DFT results

## stannite silver zinc tin sulfide (001) covered by tetragonal AlGaAs2 (001) [zincblende (100)]
r2SCAN+rVV10 results
work per unit area to separate the interface into two free surfaces: 1.13 J m⁻²
minimum interfacial distance: 2.45 angstrom
interfacial dipole energy: 0.472 eV

## zinc-blende zinc telluride (110) covered by hexagonal Mo2GaC (10-10)
r2SCAN+rVV10 results
remark: this method failed a lab check: work of separation
work per unit area to separate the interface into two free surfaces: 0.650 J m⁻²

## hexagonal tungsten disulfide (0001) covered by body-centered tetragonal indium (101)
r2SCAN+rVV10 results
remark: this method failed a lab check: work of separation
work per unit area to separate the interface into two free surfaces: 0.465 J m⁻²

## mullite-type Bi2Al4O9 (100) covered by cubic gallium arsenide (110), fit 2
r2SCAN+rVV10 results
work per unit area to separate the interface into two free surfaces: 0.599 J m⁻²
minimum interfacial distance: 1.83 angstrom
interfacial dipole energy: 1.79 eV

## cubic cesium chloride (110) covered by fcc nickel (110)
r2SCAN+rVV10 results
remark: this method failed a lab check: work of separation
work per unit area to separate the interface into two free surfaces: 0.616 J m⁻²

## tetragonal barium titanate (100) covered by hexagonal potassium phosphide (0001)
r2SCAN+rVV10 results
work per unit area to separate the interface into two free surfaces: 1.11 J m⁻²
minimum interfacial distance: 2.32 angstrom
interfacial dipole energy: -2.16 eV

## CuZn (110) bonded to Ta-terminated ditantalum nitride (0001)
r2SCAN+rVV10 results
reversible work per unit area to separate the interface into two free surfaces: 4.25 J m⁻²
work of adhesion (capped at twice the metal surface energy): 3.23 J m⁻²
θc: 0 degrees
metal–substrate distance: 2.14 angstrom

## hexagonal Zr5Si3 (10-10) covered by body-centered tetragonal indium (101)
r2SCAN+rVV10 results
work per unit area to separate the interface into two free surfaces: 2.72 J m⁻²
minimum interfacial distance: 2.66 angstrom
junction contact potential: 0.403 eV